DFT results

Compound, Case, Method, Remark, Result
bare ruthenium(0001), "inhibitor layer of butylphosphonic acid (bound by BuPO3H2 → PC4H10O3* + ½ H2), 1.57 nm² of surface per supercell", r2SCAN+rVV10, this method missed its lab check on layers' densities and losses, "saturation coverage, until sites run out or further molecules gain over 1.7 eV less than the first 5.7 molecules per nm²"
a-Al2O3 with an OH site density of 7.2 sites/nm², "inhibitor layer of 1-octanethiol (bound by OctSH + OH* → C8H17S* + H2O), 1.11 nm² of surface per supercell", ωB97M-V//r2SCAN+rVV10, r2SCAN+rVV10 missed its lab check on layers' densities and losses; one patch of a glass that a learned potential made; the full layer is unfavourable at 200 °C and 100 Pa; the slab has a lower form, "saturation coverage, until sites run out or further molecules gain over 0.7 eV less than the first 5.4 molecules per nm²"
bare TiN(100), "inhibitor layer of pivalic acid (bound by tBuCOOH → C5H9O2* + ½ H2), 1.78 nm² cell", rev-vdW-DF2//r2SCAN+rVV10, r2SCAN+rVV10 missed its lab check on layers' densities and losses; its electronic state is in doubt, "saturation coverage, until sites run out or further molecules gain over 2.0 eV less than the first 3.9 molecules per nm²"
"disordered RuO2/Ru(0001) with 3.8 OH nm⁻², a stand-in for ruthenium's native oxide", "inhibitor layer of butanethiol (bound by BuSH + OH* → C4H9S* + H2O), 1.57 nm² of surface per supercell", optB88-vdW//r2SCAN+rVV10, r2SCAN+rVV10 missed its lab check on layers' densities and losses; its electronic state is in doubt; one patch of a glass that a learned potential made; sensitive to the site, "saturation coverage, until sites run out or further molecules gain over 1.0 eV less than the first 3.8 molecules per nm²"
"amorphous WO3 surface bearing 4.1 OH groups per square nanometer, a model of the native oxide on W metal", "inhibitor layer of (dimethylamino)trimethylsilane (bound by SiMe3(NMe2) + H* → SiC3H9* + C2H7N), 1.46 nm² of surface per supercell", rev-vdW-DF2//r2SCAN+rVV10, r2SCAN+rVV10 missed its lab check on layers' densities and losses; one patch of a glass that a learned potential made; sensitive to the site, "saturation coverage, until sites run out or further molecules gain over 1.0 eV less than the first 2.7 molecules per nm²"
a-TiO2 with an OH site density of 4.1 sites/nm², "inhibitor layer of (dimethylamino)trimethylsilane (bound by SiMe3(NMe2) + H* → SiC3H9* + C2H7N), 1.46 nm² of surface per supercell", rev-vdW-DF2//r2SCAN+rVV10, r2SCAN+rVV10 missed its lab check on layers' densities and losses; one patch of a glass that a learned potential made, "saturation coverage, until sites run out or further molecules gain over 0.7 eV less than the first 3.4 molecules per nm²"
amorphous HfO2 with 6.7 OH per nm², "inhibitor layer of pinacolborane (bound by HBpin + H* → BC6H12O2* + H2), 1.19 nm² cell", r2SCAN+rVV10, this method missed its lab check on layers' densities and losses; one patch of a glass that a learned potential made; sensitive to the site; the full layer is bonded otherwise than a lone molecule, "saturation coverage, until sites run out or further molecules gain over 1.1 eV less than the first 3.3 molecules per nm²"
a-SiO2 with an OH site density of 4.1 sites/nm², "inhibitor layer of pyrrole (bound by pyrrole + OH* → C4H4N* + H2O), 1.45 nm² of surface per supercell", r2SCAN+rVV10, this method missed its lab check on layers' densities and losses; one patch of a glass that a learned potential made; the full layer is unfavourable at 200 °C and 100 Pa; the slab has a lower form; this layer may not form, "saturation coverage, until sites run out or further molecules gain over 0.6 eV less than the first 2.8 molecules per nm²"
bare platinum(111), "inhibitor layer of (dimethylamino)trimethylsilane (bound by SiMe3(NMe2) → SiC5H14N* + ½ H2), 1.67 nm² of surface per supercell", r2SCAN+rVV10, this method missed its lab check on layers' densities and losses, "saturation coverage, until sites run out or further molecules gain over 0.8 eV less than the first 1.8 molecules per nm²"
bare copper(110), "inhibitor layer of butanethiol (bound by BuSH → C4H9S* + ½ H2), 1.08 nm² of surface per supercell", rev-vdW-DF2//r2SCAN+rVV10, r2SCAN+rVV10 missed its lab check on layers' densities and losses, "saturation coverage, until sites run out or further molecules gain over 1.4 eV less than the first 5.6 molecules per nm²"
amorphous Si3N4 with 4.3 NH2 and 4.3 NH per 100 Å² of surface, "inhibitor layer of (3-aminopropyl)triethoxysilane (bound by APTES → SiC9H22NO3* + H*, opening a bond of the surface), 1.16 nm² of surface per supercell", rev-vdW-DF2//r2SCAN+rVV10, r2SCAN+rVV10 missed its lab check on layers' densities and losses; one patch of a glass that a learned potential made; sensitive to the site; the slab has a lower form; this layer may not form, "saturation coverage, until sites run out or further molecules gain over 0.5 eV less than the first 1.7 molecules per nm²"
bare W(110), "inhibitor layer of imidazole (bound by imidazole → C3H3N2* + ½ H2), 1.48 nm² cell", RPBE//r2SCAN+rVV10, r2SCAN+rVV10 missed its lab check on layers' densities and losses, "saturation coverage, until sites run out or further molecules gain over 2.0 eV less than the first 5.4 molecules per nm²"
bare molybdenum(110), "inhibitor layer of methanethiol (bound by MeSH → CH3S* + ½ H2), 1.54 nm² of surface per supercell", optB88-vdW//r2SCAN+rVV10, r2SCAN+rVV10 missed its lab check on layers' densities and losses; its electronic state is in doubt, "saturation coverage, until sites run out or further molecules gain over 2.0 eV less than the first 7.8 molecules per nm²"
"Si0.5Ge0.5(100)-(2×1), with one H on each dimer atom", "inhibitor layer of (dimethylamino)trimethylsilane (bound by SiMe3(NMe2) + H* → SiC3H9* + C2H7N), 1.22 nm² cell", ωB97M-V//r2SCAN+rVV10, r2SCAN+rVV10 missed its lab check on layers' densities and losses; this layer may not form, "saturation coverage, until sites run out or further molecules gain over 0.5 eV less than the first 3.3 molecules per nm²"
"hydroxylated monoclinic ZrO2(-111), with 4.5 bridging OH per nm²", "inhibitor layer of acetic acid (bound by AcOH + OH* → C2H3O2* + H2O), 1.33 nm² cell", HSE06-D3(BJ)//r2SCAN+rVV10, r2SCAN+rVV10 missed its lab check on layers' densities and losses, "saturation coverage, until sites run out or further molecules gain over 1.0 eV less than the first 4.5 molecules per nm²"